Computed values

r²SCAN+U gives Cu1 Mn2 O12 P3 [P1̄, no. 2] a μ0M of 0.34 T.

r2SCAN meta-GGA gives Al1 Eu1 H6 Na1 [F4̄3m, no. 216] a μ0M of 0.84 T.

r²SCAN+rVV10 gives H2 I3 Pu1 [P1̄, no. 2] a μ0M of 0.28 T.

r²SCAN+U predicts that Br6 Cd1 Rb1 U1 [P3̄1c, no. 163] has a μ0M of 0.098 T.

r2SCAN meta-GGA gives Ag1 Ni1 Sr3 [C2/m, no. 12] a μ0M of 0.020 T and a spin polarization at the Fermi level of 9 %.

r2SCAN meta-GGA gives Ca6Pd2Al [Immm] a μ0M of 0.028 T and a spin polarization at the Fermi level of -17 %.

r²SCAN+rVV10 gives C10H18CoN2O8 [P21/c] a μ0M of 0.10 T.

r²SCAN+rVV10 gives Gd1 Se6 Tl9 [I4/m, no. 87] a μ0M of 0.18 T.